optB86b-vdW run on BiSbSeTe₂ (R3m, #160), neutral Sb_Se center, 35 atoms per supercell, pure elements as reference (remark: doubtful: it includes the strain energy of another functional's geometry) finished: E_f = 0.9 eV